Simulation summary

DFT (PBEsol) predicts that the neutral Ca vacancy (V_Ca) (13-fold site) in Bi₃Ca₉N₂ (P3̄m1, no. 164) (28-atom cell, from the pure elements) has a defect formation enthalpy ΔHf of 0.80 eV. DFT-LDA predicts that the neutral Cu vacancy (V_Cu) in Cu₆O₈Sc (Fm3̄m, no. 225) (30-atom cell, from the pure elements) (remark: doubtful: it includes the strain energy of another functional's geometry) has a defect formation enthalpy ΔHf of 2.29 eV. PET-OMat-S (machine-learned potential) predicts that the neutral C vacancy (Vac_C) (next to 5 Ti and 1 V) in C₂Ti₂V (C2/m, no. 12) (30-atom cell, from the pure elements) has a defect formation enthalpy ΔHf of 1.94 eV. DFT (PBEsol) gives a neutral Ni vacancy (next to 4 Fe, 4 Ni and 4 Pt) in Fe4Pt3Ni5 (P4/mmm) (48-atom cell, from the pure elements) a defect formation enthalpy ΔHf of 1.78 eV. HSE06 hybrid DFT predicts that a neutral O interstitial in ScTeS (Cmcm) (36-atom cell, from the pure elements) (remark: doubtful: it includes the strain energy of another functional's geometry) has a defect formation enthalpy ΔHf of -2.28 eV. r2SCAN meta-GGA predicts that a neutral Ag-on-Au antisite (site 2 of 2) in Mg2Sc2Au2AgZn (P-4m2) (32-atom cell, from the pure elements) has a defect formation enthalpy ΔHf of 1.12 eV. DFT (PBEsol) predicts that the neutral O vacancy (V_O) (4-fold site) in lithium metasilicate (Cmc2₁, no. 36) (36-atom cell, from the pure elements) has a defect formation enthalpy ΔHf of 5.72 eV. LAK gives the neutral W vacancy (V_W) (next to 8 W) in TiW₇ (Im3̄m, no. 229) (32-atom cell, W-rich) (remark: doubtful: it includes the strain energy of another functional's geometry) a defect formation enthalpy ΔHf of 4.45 eV. HSE06 hybrid DFT predicts that the neutral Co vacancy (V_Co) in CoMg₂RuSb₂ (C2/c, no. 15) (24-atom cell, from the pure elements) (remark: doubtful: it includes the strain energy of another functional's geometry) has a defect formation enthalpy ΔHf of -0.60 eV. r2SCAN meta-GGA predicts that a neutral Ni vacancy in CaNiCuSi2 (I-4m2) (25-atom cell, from the pure elements) has a defect formation enthalpy ΔHf of 1.68 eV. DFT (PBEsol) predicts that a neutral Bi interstitial (Biᵢ) in BiCl₆CsMn (P312, no. 149) (27-atom cell, from the pure elements) has a defect formation enthalpy ΔHf of 1.60 eV. r²SCAN+rVV10 gives the neutral B vacancy (V_B) (4-fold site) in B₄Co₄TaY (P4/mmm, no. 123) (40-atom cell, from the pure elements) a defect formation enthalpy ΔHf of 2.65 eV.